We ran HSE06 on r2SCAN geometries on substitutional In on the Ga site at the P-core undissociated 60° dislocation in gallium phosphide (No. 216) (Burgers vector 1/2⟨110⟩, line along ⟨110⟩, glide plane (111), core structure: glide set, with a 5/7 ring and a single period, one defect per 15.4 Å of line) (remark: the same calculation in r2SCAN missed its lab check in Si) and found that its segregation energy to the dislocation for charge state 0, sign chosen so that positive means attraction is 0.54 eV.
We ran ωB97X-D3(BJ) on the gas-phase oxidative addition W(CO)5 + HBr → WHBr(CO)5 and found that its TS entropy at 298 K and 1 bar relative to separated reactants (singlet pathway, step 1 of 2) is -136.3 J/(mol K) and its zero-point correction to the barrier measured from the separated reactants for step 1 of 2 on the singlet pathway is -1.8 kJ/mol.
We ran HSE06 (partly with r2SCAN force constants) + T-matrix and Boltzmann transport on a Cu atom occupying a Hf lattice site in monoclinic hafnium oxide (No. 14) (-2 charge state with 1 unpaired electron, Cu relaxed away from the lattice site, without free-carrier scattering, 1e20 defects per cm³, orientationally averaged) (remark: the same calculation in r2SCAN missed its lab check on dopants that give free carriers; the defect's scattering is probably a little low; leaves out scattering by the defect's spin or reorientation; the host's anharmonic force constants fit less well than usual) and found that its reduction in lattice thermal conductivity at 300 K is 20 % and its Δ(1/κ) at 300 K is 19 m K/kW.
We ran PBEsol on the band of the Si-N stretch of NH2 bonded to Si (mixed with the motion of the slab's own bonds; 6 modes per cell) at the reacting site after the step N-H* + MoF6 → N-MoF5* + HF on (0001) face of beta-Si<sub>3</sub>N<sub>4</sub> carrying 6.0 NH<sub>2</sub> sites and 6.0 NH sites per nm² (1.5 nm² surface cell) (remark: not checked against measurements; other bonds also changed, which the equation doesn't show; the product may have lower forms) and found that its I<sub>IR</sub> per cell (E ⊥ surface) is 60 km/mol.